{"compound": "HfSiO₄", "space_group": "I4₁/amd", "system": "N_{O}-Y_{Hf} associate, charge 0, spin 1, about Cs symmetry, nucleus: O with 1 Si at 1.63 Å and 2 Hf at 2.13 to 2.29 Å, 2.59 Å from the atom with the most spin, mean of 2 alike", "method": "r2SCAN on HSE06 geometries", "remark": "in a test radical the isotropic part was over 25% off the all-electron value", "a_iso(¹⁷O) [MHz]": -10.5, "¹⁷O dipolar hyperfine coupling T (A∥ = a_iso + 2T) [MHz]": -6.80}
{"compound": "B1 MgO", "system": "Ga_{Mg}-V_{Mg} associate, charge +2, spin 3/2, about C2v symmetry, nucleus: O with 6 Mg at 2.08 to 2.14 Å, 2.95 Å from the atom with the most spin, mean of 4 alike", "method": "DD-PBE0 on HSE06 geometries", "a_iso(¹⁷O) [MHz]": -0.51, "¹⁷O dipolar hyperfine coupling T (A∥ = a_iso + 2T) [MHz]": -1.17, "¹⁷O quadrupole coupling constant [MHz]": -0.48, "spin-up minus spin-down electron count in the atom's Voronoi cell [electrons]": 0.018}
{"compound": "hexagonal La2O3", "space_group": "P-3m1", "system": "Al on La's site next to interstitial O, charge +1, spin 1/2, about C1 symmetry, nucleus: O with 4 La at 2.36 to 2.41 Å and 1 O at 2.71 Å, 2.71 Å from the atom with the most spin", "method": "r2SCAN on HSE06 geometries", "remark": "in a test radical the isotropic part was over 25% off the all-electron value", "a_iso(¹⁷O) [MHz]": -8.95, "¹⁷O dipolar hyperfine coupling T (A∥ = a_iso + 2T) [MHz]": -7.62}
{"compound": "alpha-Al₂O₃", "space_group": "R3̄c", "system": "Ga_{Al}-Ga_{Al} associate, charge +1, spin 1/2, about C1 symmetry, nucleus: O with 3 Al at 1.85 to 2.01 Å and 1 Ga at 1.89 Å, 2.89 Å from the atom with the most spin", "method": "DD-PBE0 on HSE06 geometries", "a_iso(¹⁷O) [MHz]": -0.95, "¹⁷O dipolar hyperfine coupling T (A∥ = a_iso + 2T) [MHz]": -4.02, "¹⁷O quadrupole coupling constant [MHz]": -3.05, "spin-up minus spin-down electron count in the atom's Voronoi cell [electrons]": 0.020}